Simulation summary

Ag₄In₃La₂Zn (Amm2) by r2SCAN => ΔHf -0.34 eV/atom